At the r2SCAN meta-GGA level, Ba2VO2F5 (P-1) shows an elastic stiffness C11 of 55.0 GPa, an elastic stiffness C12 of 31.4 GPa, an elastic stiffness C13 of 50.2 GPa, an elastic stiffness C22 of 87.1 GPa, an elastic stiffness C23 of 35.1 GPa and an elastic stiffness C33 of 96.9 GPa.
At the r2SCAN meta-GGA level, FeNi2 (C2/m) shows an elastic stiffness C46 of 2.8 GPa.
At the r2SCAN meta-GGA level, Sr3ZnIn3 (C2/m) shows an elastic stiffness C44 of 27.7 GPa, an elastic stiffness C55 of 20.0 GPa, an elastic stiffness C66 of 15.4 GPa, an elastic stiffness C15 of -2.7 GPa, an elastic stiffness C25 of 4.8 GPa and an elastic stiffness C35 of 0.4 GPa.
At the r2SCAN meta-GGA level, Sr6ScGa(BO3)6 (R-3) shows an elastic stiffness C15 of 11.1 GPa.
According to r2SCAN meta-GGA, Sm2EuBeO5 (P2_1/c) has an elastic stiffness C46 of 5.5 GPa.
According to r2SCAN+U, MgFeF4 (Cmmm) has an elastic stiffness C11 of 219 GPa, an elastic stiffness C12 of 27.0 GPa, an elastic stiffness C13 of 66.7 GPa, an elastic stiffness C22 of 201 GPa, an elastic stiffness C23 of 97.4 GPa and an elastic stiffness C33 of 176 GPa.
According to r2SCAN meta-GGA, NaErO2 (C2/c) has an elastic stiffness C44 of 75.2 GPa, an elastic stiffness C55 of 74.6 GPa, an elastic stiffness C66 of 86.4 GPa, an elastic stiffness C15 of -6.9 GPa, an elastic stiffness C25 of -3.2 GPa and an elastic stiffness C35 of -23.6 GPa.
According to r2SCAN meta-GGA, Y2CoNi (Amm2) has an elastic stiffness C44 of 35.5 GPa, an elastic stiffness C55 of 30.6 GPa and an elastic stiffness C66 of 35.9 GPa.
At the r2SCAN meta-GGA level, BaPt2Cd4 (P42/mnm) shows an elastic stiffness C11 of 102 GPa, an elastic stiffness C12 of 58.0 GPa, an elastic stiffness C13 of 65.7 GPa, an elastic stiffness C33 of 121 GPa, an elastic stiffness C44 of 29.5 GPa and an elastic stiffness C66 of 26.7 GPa.
According to r2SCAN meta-GGA, Pd3Ag2Au6 (C2/m) has an elastic stiffness C46 of -3.6 GPa.
At the r2SCAN meta-GGA level, Ba2GaGe (P2_1/m) shows an elastic stiffness C44 of 28.8 GPa, an elastic stiffness C55 of 15.8 GPa, an elastic stiffness C66 of 15.2 GPa, an elastic stiffness C15 of 4.6 GPa, an elastic stiffness C25 of 1.3 GPa and an elastic stiffness C35 of 3.2 GPa.
According to r2SCAN meta-GGA, YCo6P4 (P-6m2) has an elastic stiffness C11 of 369 GPa, an elastic stiffness C12 of 119 GPa, an elastic stiffness C13 of 119 GPa, an elastic stiffness C33 of 347 GPa and an elastic stiffness C44 of 86.5 GPa.
At the r2SCAN meta-GGA level, Sc6N2S (C2/m) shows an elastic stiffness C11 of 116 GPa, an elastic stiffness C12 of 54.3 GPa, an elastic stiffness C13 of 85.5 GPa, an elastic stiffness C22 of 197 GPa, an elastic stiffness C23 of 35.7 GPa and an elastic stiffness C33 of 127 GPa.
At the r2SCAN meta-GGA level, BaGaAlO4 (C2) shows an elastic stiffness C11 of 123 GPa, an elastic stiffness C12 of 63.6 GPa, an elastic stiffness C13 of 49.9 GPa, an elastic stiffness C22 of 117 GPa, an elastic stiffness C23 of 49.7 GPa and an elastic stiffness C33 of 139 GPa.
At the r2SCAN meta-GGA level, Gd4Ni6Al23 (C2/m) shows an elastic stiffness C11 of 184 GPa, an elastic stiffness C12 of 49.2 GPa, an elastic stiffness C13 of 68.2 GPa, an elastic stiffness C22 of 210 GPa, an elastic stiffness C23 of 76.5 GPa and an elastic stiffness C33 of 165 GPa.
According to r2SCAN+U, Pb2VOF6 (C2/c) has an elastic stiffness C46 of -1.1 GPa.
At the r2SCAN meta-GGA level, Sr2Au6Ga3 (R-3c) shows an elastic stiffness C11 of 125 GPa, an elastic stiffness C12 of 68.4 GPa, an elastic stiffness C13 of 76.1 GPa, an elastic stiffness C33 of 114 GPa, an elastic stiffness C44 of 31.9 GPa and an elastic stiffness C14 of -8.1 GPa.
According to r2SCAN+rVV10, PtGeF6 (C2/m) has an elastic stiffness C11 of 37.7 GPa, an elastic stiffness C12 of 26.6 GPa, an elastic stiffness C13 of 27.5 GPa, an elastic stiffness C22 of 130 GPa, an elastic stiffness C23 of 43.5 GPa and an elastic stiffness C33 of 65.9 GPa.
At the r2SCAN meta-GGA level, CaAg(SeO3)2 (C2/c) shows an elastic stiffness C46 of 0.0 GPa.
At the r2SCAN+rVV10 level, LaAgTeSe (P2_1/c) shows an elastic stiffness C11 of 72.7 GPa, an elastic stiffness C12 of 38.8 GPa, an elastic stiffness C13 of 45.2 GPa, an elastic stiffness C22 of 102 GPa, an elastic stiffness C23 of 48.9 GPa and an elastic stiffness C33 of 82.5 GPa.
At the r2SCAN+U level, CoPdPt2O6 (Cmmm) shows an elastic stiffness C11 of 348 GPa, an elastic stiffness C12 of 150 GPa, an elastic stiffness C13 of 130 GPa, an elastic stiffness C22 of 366 GPa, an elastic stiffness C23 of 157 GPa and an elastic stiffness C33 of 368 GPa.
According to r2SCAN+rVV10, C10H6Ag2N10O6 (C2/c) has an elastic stiffness C44 of 5.2 GPa, an elastic stiffness C55 of 4.6 GPa, an elastic stiffness C66 of 18.2 GPa, an elastic stiffness C15 of -4.4 GPa, an elastic stiffness C25 of 2.8 GPa and an elastic stiffness C35 of 1.2 GPa.
At the r2SCAN meta-GGA level, Ti8CN2 (C2/m) shows an elastic stiffness C44 of 98.2 GPa, an elastic stiffness C55 of 108 GPa, an elastic stiffness C66 of 71.0 GPa, an elastic stiffness C15 of -13.9 GPa, an elastic stiffness C25 of 8.9 GPa and an elastic stiffness C35 of -2.8 GPa.
At the r2SCAN meta-GGA level, Mg3Zn3As4 (Cm) shows an elastic stiffness C46 of 8.3 GPa.
According to r2SCAN+rVV10, C8H14ClNO (P2_1) has an elastic stiffness C44 of 2.4 GPa, an elastic stiffness C55 of 8.1 GPa, an elastic stiffness C66 of 4.2 GPa, an elastic stiffness C15 of -1.1 GPa, an elastic stiffness C25 of 0.4 GPa and an elastic stiffness C35 of -1.4 GPa.
According to r2SCAN meta-GGA, RhGa4Al (I4/mcm) has an elastic stiffness C11 of 155 GPa, an elastic stiffness C12 of 48.6 GPa, an elastic stiffness C13 of 81.0 GPa, an elastic stiffness C33 of 219 GPa, an elastic stiffness C44 of 15.1 GPa and an elastic stiffness C66 of 51.5 GPa.
At the r2SCAN+rVV10 level, C14H22Cd2N6O12 (P-1) shows an elastic stiffness C44 of 4.6 GPa, an elastic stiffness C55 of 11.5 GPa, an elastic stiffness C66 of 6.7 GPa, an elastic stiffness C14 of -1.3 GPa, an elastic stiffness C15 of 5.0 GPa and an elastic stiffness C16 of -1.0 GPa.
At the r2SCAN meta-GGA level, Ti5Bi (Cmmm) shows an elastic stiffness C44 of 65.8 GPa, an elastic stiffness C55 of 109 GPa and an elastic stiffness C66 of 53.2 GPa.
According to r2SCAN meta-GGA, tritin tetraoxide (Sn3O4) (P4_2/mbc) has an elastic stiffness C11 of 75.0 GPa, an elastic stiffness C12 of 69.4 GPa, an elastic stiffness C13 of 36.0 GPa, an elastic stiffness C33 of 164 GPa, an elastic stiffness C44 of 24.4 GPa and an elastic stiffness C66 of 42.5 GPa.
At the r2SCAN+rVV10 level, Nb2SiTe4 (P-1) shows an elastic stiffness C11 of 151 GPa, an elastic stiffness C12 of 11.2 GPa, an elastic stiffness C13 of 36.4 GPa, an elastic stiffness C22 of 37.2 GPa, an elastic stiffness C23 of 19.8 GPa and an elastic stiffness C33 of 134 GPa.
At the r2SCAN meta-GGA level, ZrTi4N6 (Cmcm) shows an elastic stiffness C11 of 601 GPa, an elastic stiffness C12 of 137 GPa, an elastic stiffness C13 of 145 GPa, an elastic stiffness C22 of 500 GPa, an elastic stiffness C23 of 156 GPa and an elastic stiffness C33 of 406 GPa.
According to r2SCAN meta-GGA, MgTiCuIn (P4mm) has an elastic stiffness C11 of 142 GPa, an elastic stiffness C12 of 45.2 GPa, an elastic stiffness C13 of 62.8 GPa, an elastic stiffness C33 of 111 GPa, an elastic stiffness C44 of 56.6 GPa and an elastic stiffness C66 of 48.2 GPa.